crystal	system	method	Ru–O(carboxy) WBI	WBI of the Ru–N bond to the ligand's amino group	lowest Ru–OH2 Wiberg bond index	max Wiberg BO for Ru–aqua bonds
[Ru(C3H6NO2)(H2O)4]2+ in water	octahedral, doublet, ligand bound by 1 amine N and 1 carboxyl O; ligand, in any protonation state: L-alaninate	ωB97M-V/SMD//B3LYP-D4 with no outer waters	0.57	0.49	0.27	0.39